DFT results

the gas-phase reaction Zn(N(CH3)2)(C2H5) → ZnH(N(CH3)2) + C2H4 by optB88-vdW//PBE0-D3(BJ) (remark: the same calculation in ωB97M-V missed its lab check on main-group barriers) -> activation enthalpy at 298 K (one step) 190.5 kJ mol⁻¹
the gas-phase ion-pair formation e⁻ + YCp3 → YCp2⁺ + Cp⁻ + e⁻ by ωB97M-V//ωB97X-D3(BJ) (remark: not checked against measurements) -> 0 K thermochemical threshold energy 7.06 eV
cleavage of the In–O bond by H2O2 (O–O bond retained) in water for the In(OH)F(H2O)-OIn(OH)2(H2O) cluster model of In2O3, 3 additional explicit water molecules, 1 M etchant, pathway in which the metal first binds the incoming group by PBE0-D3(BJ)/SMD//B3LYP-D4 (remark: this method missed its lab check; in ωB97M-V/SMD it lies below a neighboring minimum, so is no barrier from that side; includes the metal's uptake of water; the metal may hold too few waters; forms with a further bridge, which can be much lower, were left out) -> ΔG‡(TS2, H transfer) measured from the separated reactants at 25 °C -36.1 kJ mol⁻¹
Ba–Re pair (neutral atoms, isolated), lowest state found, impact parameter b = 0, vs. E_cm by scalar-relativistic Hartree-Fock (remark: not checked against measurements) -> r_min at 300 eV 1.025 Å, r_min at 1000 eV 0.765 Å, r_min at 3000 eV 0.563 Å
alpha-quartz SiO2 (P3221), F on O's site next to Ge on Si's site, charge 0, spin 1/2, about C1 symmetry, nucleus: O with 2 Si at 1.62 Å, 3.24 Å from the atom with the most spin by r2SCAN on HSE06 geometries -> ¹⁷O NQCC -5.16 MHz, site spin magnetisation (Voronoi-cell integration) 0.023 electrons
the gas-phase dissociation Ta(O)Me → TaO + CH3 by B2GP-PLYP-D3(BJ)//ωB97X-D3(BJ) (remark: not checked against measurements) -> energy required to break the bond at T = 0 K 2.55 eV
clean Ru(0001), O atom (bonded to C, and to Ru of the surface; one of 2 alike) of intact adsorbed CO2, surface coverage 0.99 nm⁻² by r2SCAN ΔSCF on r2SCAN+rVV10 geometries (remark: not checked against measurements) -> O 1s BE shift (after adding the work function of the surface without adsorbates, reference: O attached to C in CO2 vapor) -6.16 eV, initial-state term of ΔE_B(O 1s) relative to O attached to C in CO2 gas, after adding the work function Φ of the adsorbate-free surface -1.19 eV, O 1s BE shift due to final-state effects, referenced to O bound to C in CO2 vapor (WF of the adsorbate-free surface added to the BE) -4.97 eV
surface-fluorinated α-Al2O3(0001), 15.3 F nm⁻², reaction Al(Me2amd)2* + F* → Al vacancy + AlF(Me2amd)2(g) (Me2amd = N,N'-dimethylacetamidinate) at a top Al atom (originally bonded to 3 O and 3 F), 1.37 nm² surface cell by rev-vdW-DF2//r2SCAN+rVV10 (remark: not checked against measurements) -> etch product desorption energy 1.92 eV
unsupported 6-cation-layer Hf0.5Zr0.5O2 (001) slab cleaved from the monoclinic P21/c phase, Hf/Zr/Hf/Zr plane sequence, 1 O replaced per side per 27 Å² cell, with 2 Cl for every O removed by one-shot HSE06 on r2SCAN+rVV10 orbitals and geometries (remark: this method missed its lab check; the k-mesh can miss a band edge) -> bulk-referenced IP of the surface with the higher vacuum energy 9.33 eV, E_vac − E_VBM(bulk) on the side with the lower vacuum level 8.92 eV
cubic indium(III) phosphide (#216), B incorporated on the In sublattice, lowest-energy configuration for each charge state by DFT-r2SCAN -> V_rel (q = 0) -37.3 Å3, slope of the defect formation energy versus biaxial strain in the (001) plane (tensile positive) for charge state 0 144 meV/%, slope of defect formation energy vs. axial tensile strain, uniaxial stress in the [110] direction, q = 0 72 meV/%
amorphous-phase Sc2O3, reaction Sc-O + H2O → Sc-OH + H-O of one molecule with one Sc-O bond, at one representative 2.04 Å Sc–O bond, attacked Sc coordinated by 5 O, leaving O by 4 Sc at 88°, 89° and 134° to that bond by r2SCAN+rVV10 (remark: this method missed its lab check on reaction energies; a learned potential made the glass; other bonds change too; the search is unsure in glasses with a metal; the molecule falls apart with no barrier; the attacked bond doesn't fully break) -> Gibbs energy of reaction Δ_rG (25 °C, all partial pressures 1 bar) 1.17 eV, Gibbs energy of reaction Δ_rG (400 °C, all partial pressures 1 bar) 1.84 eV, Gibbs energy of reaction Δ_rG (900 °C, all partial pressures 1 bar) 2.70 eV
clean Cu(111), (cyclopentadienyl)tris(dimethylamido)hafnium adsorbed on a full inhibitor layer of CF3COOH (bound by CF3COOH → C2O2F3* + ½ H2; 6.1 per nm²), 1.48 nm² supercell by optB88-vdW//r2SCAN+rVV10 (remark: not checked against measurements; the adsorbed precursor is ionized, so this holds only at about one per cell) -> energy of molecular adsorption, with negative values meaning bound -1.35 eV
non-crystalline In–Ga–Zn oxide with [In]:[Ga]:[Zn] = 3:1:1, O atom (bonded to 3 In and 1 Zn; 2.56 Å from the defect) at interstitial H (charge -1; as a hydroxyl; nearest metals In at 2.5 Å, Zn at 2.7 Å, In at 2.7 Å, In at 2.8 Å and In at 3.1 Å) by HSE06 on r2SCAN geometries (remark: such values missed their lab check; a learned potential made the glass; it may ionize in a larger cell; metals trap two of the electrons, and in HSE06 such forms are almost never as stable as charge +1; includes a lasting rearrangement of the glass) -> NQCC C_Q for ¹⁷O 2.22 MHz
amorphous indium-zinc oxide (1:1 In:Zn), O atom (bonded to 1 In and 3 Zn; 3.49 Å from the defect) at interstitial H (charge +1; as a hydroxyl; nearest metals Zn at 2.5 Å, In at 2.6 Å, In at 2.6 Å, Zn at 2.6 Å and Zn at 2.9 Å) by DFT-r2SCAN (remark: not checked against measurements; a learned potential made the glass; includes a lasting rearrangement of the glass; without the cell's charged background, about 0.2 eV higher per unit of positive charge; with the core hole its sign may differ) -> initial-state O 1s core-level binding energy shift relative to the O average in the defect-free film 0.35 eV, defect-induced initial-state shift in the O 1s binding energy of the same atom -0.04 eV
dissociative electron capture by Fe(OH) in the gas phase to form Fe⁻ and OH by r2SCAN-D4//ωB97X-D3(BJ) (remark: not checked against measurements; a ground state's spin is unsure) -> 0 K thermochemical threshold energy 3.28 eV
low-density a-InGaZnO4 model with ρ = 4.75 g·cm⁻³, O atom (bonded to 1 In and 2 Zn; 2.76 Å from the defect) at an O vacancy holding one H (charge +1; as H on metal; the missing O was bonded to 1 Ga and 3 Zn; nearest metals Ga at 1.7 Å, Zn at 2.0 Å, Zn at 2.3 Å, Zn at 2.6 Å and Ga at 3.8 Å) by DFT-r2SCAN (remark: not checked against measurements; a learned potential made the glass; without the cell's charged background, about 0.2 eV higher per unit of positive charge; with the core hole its sign may differ) -> initial-state O 1s core-level binding energy shift relative to the O average in the defect-free film 0.36 eV, defect-induced initial-state shift in the O 1s binding energy of the same atom 0.35 eV
the reaction SiHF2* → SiF2* + H* on Si-terminated IrSi(011) (axes b < a < c) by RPBE//rev-vdW-DF2 (remark: the barrier may be far too high, as the path may not begin at the reactant's lowest pose) -> activation energy from the adsorbed reactant 0.47 eV
OH-terminated amorphous HfO2 (6.7 OH nm⁻²), C atom (bonded to 3 H and N; one of 4 alike) of intact adsorbed SiMe2(NMe2)2, surface coverage 0.84 nm⁻² by r2SCAN on r2SCAN+rVV10 geometries (remark: one small patch, and a learned potential made the glass) -> ground-state partial charge on C from Bader analysis 0.25 e, Bader charge on C in the core-hole state, including the charge of the hole -0.79 e, number of electrons gained by the adsorbate on core-hole formation from Bader analysis, which overestimates the charge transfer 0.11, spread of the C 1s initial-state shifts across like atoms (highest minus lowest) 0.36 eV
zirconium orthosilicate (#141), P incorporated on the Si sublattice, net charge +1 e by DFT-r2SCAN -> average net Bader charge of 4 oxygen atoms at a distance of 1.5 Å from the defect centre -1.49 e, average net Bader charge of 2 zirconium atoms at a distance of 3.0 Å from the defect centre 2.75 e, average net Bader charge of 4 oxygen atoms at a distance of 3.3 Å from the defect centre -1.48 e, average net Bader charge of 5 oxygen atoms at a distance of 3.6 Å from the defect centre -1.48 e, Bader charge of one Si atom 3.6 Å from the defect center 3.19 e, average net Bader charge of 2 zirconium atoms at a distance of 3.7 Å from the defect centre 2.75 e
cubic yttria, migration of the As interstitial, path: the lowest for long-range travel, charge -1 by DFT-HSE06 (remark: a rival form or path lies close; not checked against measurements) -> migration volume (positive if pressure raises the barrier) -0.9 Å3, biaxial strain sensitivity of the activation energy for migration, (001) plane, tension positive, signed minimum over orientations -107 meV/%, rate of change of the diffusion barrier with equibiaxial tensile strain in the (001) plane, highest value over orientations 70 meV/%, smallest signed change in migration barrier per unit tensile strain over all orientations, uniaxial stress along [110] -85 meV/%, largest (most positive) strain coefficient of the migration energy among orientations, under uniaxial tension along [110] 86 meV/%
the gas-phase ion-pair formation e⁻ + BMe2(OSiH3) → BMe(OSiH3)⁺ + CH3⁻ + e⁻ by r2SCAN-D4//ωB97X-D3(BJ) (remark: not checked against measurements) -> 0 K thermochemical threshold energy 9.86 eV
bare (001) face of TiSi2 in the C54 structure (Strukturbericht notation), trichloro(cyclopentadienyl)hafnium adsorbed, 1.57 nm² supercell by RPBE//r2SCAN+rVV10 (remark: not checked against measurements; includes a rearrangement of the surface; the slab has a lower form) -> energy of molecular adsorption, with negative values meaning bound -0.88 eV
hafnium indium carbide MAX phase (#194), after r2SCAN structural relaxation by r2SCAN + spin-orbit coupling -> ρλ along the a axis at constant λ 15.3 ×10⁻¹⁶ Ω m², ρ₀λ product along c (constant mean free path approximation) 71.5 ×10⁻¹⁶ Ω m², resistivity times electron mean free path (same λ for all states, from the directional mean of the conductivity) 20.8 ×10⁻¹⁶ Ω m²
aqueous half-reaction [Sn(OH)3(H2O)3]⁺ + 2 H⁺ + 2 e⁻ ⇌ [Sn(OH)(H2O)3]⁺ + 2 H2O by ωB97M-V/SMD//B3LYP-D4 with 12 explicit outer waters (remark: the method's mean absolute error on like measurements is 0.19 V; a structure keeps a stray imaginary mode) -> standard reduction potential on the SHE scale 0.11 V
bare (110) face of RuAl, surface Al atom (bonded to 6 Ru and 3 Al, and to Ti of the adsorbate; 0.1 Å below the adsorbate-free surface's top heavy atom; one of 2 alike) beside reacted TiCl4 (split into Cl3Ti (on Al and Ru) and Cl (on Al and Ru)), surface coverage 1.00 nm⁻² by r2SCAN+rVV10 (remark: other products may be lower) -> shortest Al-Ru bond distance 2.49 Å, longest Al–Ru bond 2.62 Å, min. Al-Al bond distance 2.87 Å, longest Al–Al bond length 2.97 Å, surface–adsorbate Al–Ti bond length 3.09 Å
the gas-phase dissociative electron attachment e⁻ + Cr(OH) → Cr⁻ + OH by PBE0-D3(BJ)//ωB97X-D3(BJ) (remark: not checked against measurements) -> 0 K thermochemical threshold energy 3.15 eV
SiH2(NMe2)2 adsorbed on hydroxylated anatase TiO2(001), with 4.7 terminal OH per nm², coverage 0.78 per nm², intact by rev-vdW-DF2//r2SCAN+rVV10 (remark: not checked against measurements; the real surface's reconstruction is left out) -> adsorption energy, negative when adsorption is favourable -1.01 eV
gas-phase reaction Al(C2H5)2(acac) → AlH(C2H5)(acac) + C2H4, acac: acetylacetonate by rev-vdW-DF2//PBE0-D3(BJ) (remark: not checked against measurements) -> 298 K enthalpy of reaction 113.9 kJ mol⁻¹
AlF3 adsorbed on Mo(111) by r2SCAN+rVV10//rev-vdW-DF2 (remark: the same calculation in rev-vdW-DF2 missed its lab check) -> surface binding energy of the adsorbate, E_b (negative if bound) -3.82 eV, formation energy (reference species: Al(s), HF(g), H2(g)) -7.61 eV
single Bi atom adsorbed on graphene, unreacted adsorbed state by rev-vdW-DF2 (remark: the same calculation in r2SCAN+rVV10 missed its lab check) -> binding energy relative to the free atom (positive = bound) 0.19 eV
one added water molecule (whole or as two hydroxyls) in amorphous In-Ga oxide (In:Ga = 1:5), at a site beside a void where it rests at charge 0 as two hydroxyls, with O bonded to Ga at 1.92 Å, Ga at 2.02 Å, and O bonded to In at 2.18 Å, In at 2.21 Å, Fermi level at the conduction band minimum, against water vapour by HSE06 (relaxed in HSE06) (remark: a learned potential made the glass; not checked against measurements, and a related check on crystals missed; without dispersion; one site in one model) -> charged-state formation energy (q = 0) -1.14 eV
w-GaN with Be at 18.8% of the metal sites and charge-balancing vacancies at 6.25% of the N sites, zero pressure, one Ga39Be9N45 SQS by r2SCAN+rVV10 (remark: not checked against measurements) -> open-circuit longitudinal sound velocity along the c axis 8.08 km s⁻¹